{"formula": "zirconium oxide", "case": "film with its surfaces parallel to the (100) planes, around 8 angstroms thick, outermost oxygen swapped out for selenium", "xc": "DFT-LDA", "ionization energy [eV]": 6.6}